TiSn$_2$TaSe$_8$ (C2/m, monoclinic), neutral selenium vacancy (site 1 of 4), 24-atom cell, from the pure elements | HSE06+D3(BJ) (remark: doubtful: it includes the strain energy of another functional's geometry) | formation energy 1.88 eV
La3AuAl3Si2 (P31m), neutral La-on-Al antisite, 27-atom cell, from the pure elements | GGA-PBEsol | formation energy 0.95 eV
Ti$_2$Se$_3$ (P2$_1$/m, monoclinic), neutral selenium vacancy (3-fold site), 30-atom cell, Se-rich | HSE (remark: doubtful: it includes the strain energy of another functional's geometry) | formation energy 3.33 eV
CaY$_2$Al$_9$ (R$\bar{3}$m, rhombohedral), neutral yttrium-on-calcium antisite, 48-atom cell, from the pure elements | revTPSS (remark: doubtful: it includes the strain energy of another functional's geometry) | formation energy -0.51 eV
hexagonal LiMnBO$_3$, neutral oxygen vacancy (site 1 of 3), 36-atom cell, from the pure elements | r2SCAN+rVV10 (remark: not the ground state) | formation energy 6.16 eV
YScSb$_2$ (P$\bar{3}$m1, trigonal), neutral yttrium vacancy, 36-atom cell, from the pure elements | r²SCAN | formation energy 4.70 eV
ScIn$_2$S$_4$ (Imma, orthorhombic), neutral indium vacancy (4-fold site), 28-atom cell, from the pure elements | rMS-RPBEl (remark: doubtful: it includes the strain energy of another functional's geometry) | formation energy -1.30 eV
TaNb14Rh (P4/mmm), neutral Nb vacancy (site 4 of 5), 32-atom cell, from the pure elements | r2SCAN+SOC (remark: doubtful: it includes the strain energy of another functional's geometry) | formation energy 2.24 eV